Compound	Symmetry	Theory	Result
orthorhombic Hf$_{3}$NiRu$_{2}$GaAl$_{2}$	Amm2, orthorhombic	DFT-r2SCAN	mean atomic volume 16 Å^3/atom
tetragonal TaPd$_{6}$Cu intermetallic	P4/mmm, tetragonal	DFT-r2SCAN	mean Ta Bader volume 12.5 Å³; mean Pd Bader volume 15.6 Å³; mean Cu Bader volume 11.9 Å³
monoclinic BaMn$_{2}$O(PO$_{4}$)$_{2}$	C2, monoclinic	r2SCAN+U	shear modulus of elasticity 30.9 GPa; modulus of elasticity in tension 80.1 GPa; Poisson's ratio σ 0.30; theoretical density 4.03 g/cm³; K 56.0 GPa; A$_{U}$ 1.9
monoclinic RhAu$_{2}$Sn$_{4}$ intermetallic	C2/m, monoclinic	DFT-r2SCAN	DOS(E$_{F}$) 0.36 per eV per atom